{"formula": "gold aluminum gallium oxide (Au3AlGa2O6)", "sg": "C2/m", "xc": "GGA-PBEsol", "remark": "without LO-TO splitting", "ω_max(Γ) [1/cm]": 673}
{"formula": "Al1 As4 B2 Ga1", "sg": "Cm", "xc": "r²SCAN", "ρ_calc [g/cm^3]": 4.843, "⟨d_NN⟩ [Å]": 2.178, "cell parameter a [Å]": 12.15, "b [Å]": 3.666, "lattice parameter c [Å]": 6.518, "angle β between the conventional lattice vectors a and c [°]": 99.17}
{"formula": "calcium lanthanum telluride (CaLa2Te3)", "sg": "P-3m1", "xc": "HSE06", "remark": "without LO-TO splitting", "ω_max(Γ) [1/cm]": 167}
{"formula": "strontium palladium platinum antimonide (Sr2PdPtSb2)", "sg": "Pc", "xc": "r²SCAN", "ρ_calc [g/cm^3]": 7.401, "⟨d_NN⟩ [Å]": 2.894, "cell parameter a [Å]": 6.382, "b [Å]": 6.386, "lattice parameter c [Å]": 8.549, "angle β between the conventional lattice vectors a and c [°]": 111.9}
{"formula": "Ba2LaTaO6", "sg": "C2/m", "case": "-3% biaxial strain in the (001) plane, other dimensions held", "xc": "r²SCAN", "lowest zone-center optical phonon frequency (negative if imaginary) [1/cm]": 88.30, "ε_∞ (isotropic average)": 4.375, "polarization-averaged long-wavelength refractive index": 2.092}
{"formula": "Cd1 Se1 Sn4 Te4", "sg": "I4mm", "xc": "PET-OMAD-S (machine-learned potential)", "remark": "without LO-TO splitting", "ω_max(Γ) [1/cm]": 123}
{"formula": "Na2SnGeI6", "sg": "R3", "xc": "PET-MAD-S 1.6 (machine-learned potential)", "K_0 [GPa]": 6}
{"formula": "Al1 As1 In3 N2 P1", "sg": "P1", "xc": "CHGNet 0.3.0 (machine-learned potential)", "highest Gamma-point phonon wavenumber of the calculated cell [1/cm]": 453.3, "mixing enthalpy with respect to I-4 In4N2PAs and I-4 Al4N2PAs [meV per atom]": -26.82}
{"formula": "LaCo intermetallic", "sg": "R-3m", "xc": "GGA-PBEsol", "remark": "without LO-TO splitting", "ω_max(Γ) [1/cm]": 262}
{"formula": "Ag2 Hg2 S5 Sc2 Te1", "sg": "P1", "xc": "vdW-DF-cx", "remark": "doubtful: it includes the strain energy of another functional's geometry", "enthalpy of formation [eV per atom]": -0.8}
{"formula": "V4Mo intermetallic", "sg": "R-3m", "case": "at 12 GPa", "xc": "HSE06", "lowest zone-center optical phonon frequency (negative if imaginary) [1/cm]": 212.2}
{"formula": "MnCoNi4", "sg": "Pmmm", "xc": "r²SCAN+rVV10", "net magnetization [Bohr magnetons per atom]": 1.4}